{"compound": "CH3 on the (111) surface of iridium precovered with 7.8 CH species per nm²", "system": "lateral cell area: 1.03 nm²", "method": "rev-vdW-DF2", "shortest adsorbate-to-substrate C–Ir bond distance [angstrom]": 2.13, "length of the C–H bond in the adsorbed state [angstrom]": 1.10}